delafossite AgFeO2 (space group R-3m) by HSE06 → formation energy -1.13 eV atom⁻¹
Li3NiO3 (space group P42/mnm) by r2SCAN → formation energy -1.70 eV atom⁻¹
Rb7V2Cl11 (space group C2/m) by r2SCAN+rVV10 → formation energy -2.13 eV atom⁻¹
AgBi2SbO6 (space group R3) by r2SCAN+rVV10 → formation energy -1.25 eV atom⁻¹
CaMg2Bi2 (space group P-3m1) by r2SCAN+rVV10 → formation energy -0.70 eV atom⁻¹
NiSe3I2 (space group P-1) by r2SCAN+rVV10 → formation energy -0.05 eV atom⁻¹
Ba2AcNbO6 (space group Fm-3m) by r2SCAN → formation energy -3.21 eV atom⁻¹
CeLuPaO6 (space group Cmcm) by r2SCAN+U → formation energy -3.97 eV atom⁻¹